## amorphous In-Zn oxide (In:Zn = 1:2), O atom (bonded to 4 Zn; 2.85 Å from the defect) at interstitial H (charge -1; as H on metal; nearest metals Zn at 1.9 Å, In at 1.9 Å, Zn at 1.9 Å, Zn at 3.2 Å and Zn at 3.2 Å)
LAK on r²SCAN geometries results
remark: such values missed their lab check; a learned potential made the glass; usually not the lowest form at this charge; includes a lasting rearrangement of the glass
quadrupole coupling C_Q of ¹⁷O: -1.68 MHz

## bixbyite In₂O₃ (space group Ia3̄), Hg(In), on the In site with 6 O neighbours at a mean 2.19 Å, net spin 0 μB at charge +1 and 1 μB at charge 0
HSE06 results
remark: such barriers missed their lab check, and real ones can be far lower
classical capture barrier from the configuration-coordinate curves (electron capture at charge +1): 0.10 eV
Marcus capture barrier (electron capture at charge +1): 0.17 eV

## CH₂OH* → CH₂* + OH* on the Al/Cu-terminated η2-CuAl(001) surface, indexed with b < c < a
optB88-vdW//rev-vdW-DF2 results
remark: not checked against measurements
reaction energy (each species adsorbed separately): -1.24 eV

## amorphous 1:2:1 indium-gallium-zinc oxide, O atom (bonded to 1 In and 2 Ga; 3.90 Å from the defect) at interstitial H (charge +1; as a hydroxyl; nearest metals Ga at 2.5 Å, Zn at 2.5 Å, Zn at 2.6 Å, In at 2.8 Å and Ga at 3.0 Å)
HSE06 on r²SCAN geometries results
remark: such values missed their lab check; a learned potential made the glass
quadrupole coupling C_Q of ¹⁷O: 4.88 MHz